With rVV10, we obtain for ScClIBr (space group #5) a hole mass (harmonic mean over directions) of 1.000 m_e, a shear modulus (Hill average) of 6.65 GPa, a Young's modulus (Hill average) of 17.29 GPa, a highest zone-centre vibration of the computed cell of 300.4 cm⁻¹, an energy of mixing from ScClI2 and ScClBr2 in the C2/m structure of 3.863 meV/atom and a Poisson's ratio (Hill average) of 0.301.